Compound  System  Functional  Remark  Core-level Si 2p binding-energy shift (relative to the same atom without the defect) [eV]
SiO₂/Si(001) stack (structure 4)  Si atom (bonded to 3 Si at 2.33 to 2.36 Å; 0.0 Å from the defect's centre; 1.1 Å into the Si from the interface) at a Si dangling bond (backed by three Si, a centre of the Pb family) (charge -1; 1.1 Å into the Si from the interface) in a stack  HSE06 ΔSCF  atoms' shifts narrowly missed their lab check; one small model of the interface; the frozen core made Si's shifts 12% too large in test molecules  -1.66